DFT results

We ran rev-vdW-DF2 with HSE06 band edges on an antimony dopant on a cerium site in ceria (CeO2) (#225) (atoms exchanged with reservoirs of the pure elements) (remark: not checked against measurements) and found that its formation energy with Fermi level in mid gap is 7.32 eV and its most stable charge with Fermi level in mid gap is 1 e.

We ran rev-vdW-DF2 with HSE06 band edges on interstitial Zn in B-Ta2O5 (C2/c) (with the pure elements as reservoirs) (remark: a lower state may be missing; not checked against measurements) and found that its formation energy with Fermi level in mid gap is -1.33 eV and its most stable charge with Fermi level in mid gap is 2 e.

We ran r2SCAN with HSE06 band edges on a substitutional magnesium atom in cubic C (#227) (atoms exchanged with reservoirs of the pure elements) (remark: not converged with the cell's size; not checked against measurements) and found that its formation energy with Fermi level in mid gap is 10.88 eV and its most stable charge with Fermi level in mid gap is -1 e.

When Sb on Ge's site in diamond-cubic Ge (Fd-3m) (with the pure elements as reservoirs) is calculated with rev-vdW-DF2 with HSE06 band edges (remark: an unsure finite-size correction; not checked against measurements), the formation energy with Fermi level in mid gap is 0.87 eV and the most stable charge with Fermi level in mid gap is 1 e.

When a molybdenum dopant on a titanium site in rutile (O2Ti) (atoms exchanged with reservoirs of the pure elements) is calculated with r2SCAN with HSE06 band edges (remark: not checked against measurements), the formation energy with Fermi level in mid gap is 2.69 eV and the most stable charge with Fermi level in mid gap is 2 e.

When a phosphorus dopant on a copper site in cubic Cu2O (#224) (atoms exchanged with reservoirs of the pure elements) is calculated with rev-vdW-DF2 with HSE06 band edges (remark: not checked against measurements), the formation energy with Fermi level in mid gap is 0.75 eV and the most stable charge with Fermi level in mid gap is -1 e.

We ran r2SCAN+rVV10 with HSE06 band edges on interstitial B in 2H-MoSe2 (P63/mmc) (with the pure elements as reservoirs) (remark: a lower state may be missing; not checked against measurements) and found that its formation energy with Fermi level in mid gap is 2.81 eV and its most stable charge with Fermi level in mid gap is 0.00 e.

We ran HSE on a zirconium dopant on an yttrium site in rhombohedral FOY (atoms exchanged with reservoirs of the pure elements) (remark: a hybrid suits this metal reservoir poorly; not checked against measurements) and found that its formation energy with Fermi level in mid gap is 0.52 eV, its most stable charge with Fermi level in mid gap is 1 e, its formation energy with Fermi level at valence band top (charge +1) is -2.79 eV, its formation energy with Fermi level at valence band top (charge 0) is 2.78 eV, its formation energy with Fermi level at valence band top (charge -1) is 8.77 eV and its formation energy with Fermi level at valence band top (charge -2) is 15.15 eV.

We ran r2SCAN+rVV10 with HSE06 band edges on an interstitial sodium atom in cubic AsIn4P3 (#215) (ordered alloy, chemical potentials referenced to the elemental phases) (remark: a lower state may be missing; not checked against measurements) and found that its formation energy with Fermi level in mid gap is -0.21 eV and its most stable charge with Fermi level in mid gap is 1 e.

We ran HSE on a magnesium dopant on a gallium site in zinc-blende AsGa (#216) (atoms exchanged with reservoirs of the pure elements) (remark: not checked against measurements) and found that its formation energy with Fermi level in mid gap is 0.17 eV, its most stable charge with Fermi level in mid gap is -1 e and its formation energy with Fermi level at valence band top (charge -1) is 0.85 eV.

We ran HSE on interstitial Cr in zinc-blende CdS (F-43m) (with the pure elements as reservoirs) (remark: a lower state may be missing; a hybrid suits this metal reservoir poorly; not checked against measurements) and found that its formation energy with Fermi level in mid gap is 0.22 eV, its most stable charge with Fermi level in mid gap is 2 e, its formation energy with Fermi level at valence band top (charge +3) is -1.90 eV, its formation energy with Fermi level at valence band top (charge +2) is -1.89 eV and its formation energy with Fermi level at valence band top (charge +1) is -0.77 eV.

We ran r2SCAN with HSE06 band edges on a silicon dopant on an aluminum site in alpha-AlF3 (#167) (atoms exchanged with reservoirs of the pure elements) (remark: not checked against measurements) and found that its formation energy with Fermi level in mid gap is 2.48 eV and its most stable charge with Fermi level in mid gap is 1 e.

When a bismuth dopant on a carbon site in 3C-CSi (atoms exchanged with reservoirs of the pure elements) is calculated with r2SCAN with HSE06 band edges (remark: not converged with the cell's size; not checked against measurements), the formation energy with Fermi level in mid gap is 8.39 eV and the most stable charge with Fermi level in mid gap is 1 e.

We ran rev-vdW-DF2 with HSE06 band edges on an interstitial tantalum atom in α-OSn (atoms exchanged with reservoirs of the pure elements) (remark: an unsure finite-size correction; a lower state may be missing; not checked against measurements) and found that its formation energy with Fermi level in mid gap is 2.05 eV and its most stable charge with Fermi level in mid gap is 0.00 e.

We ran HSE on an interstitial oxygen atom in monoclinic Al7N8Sc (#8) (ordered alloy, chemical potentials referenced to the elemental phases) (remark: a lower state may be missing; not checked against measurements) and found that its formation energy with Fermi level in mid gap is 0.47 eV, its most stable charge with Fermi level in mid gap is 0.00 e, its formation energy with Fermi level at valence band top (charge +2) is -0.67 eV, its formation energy with Fermi level at valence band top (charge +1) is -0.67 eV, its formation energy with Fermi level at valence band top (charge 0) is 0.47 eV and its formation energy with Fermi level at valence band top (charge -2) is 6.90 eV.

When an interstitial magnesium atom in diamond cubic Si (atoms exchanged with reservoirs of the pure elements) is calculated with rev-vdW-DF2 with HSE06 band edges (remark: a lower state may be missing; not checked against measurements), the formation energy with Fermi level in mid gap is 1.98 eV and the most stable charge with Fermi level in mid gap is 2 e.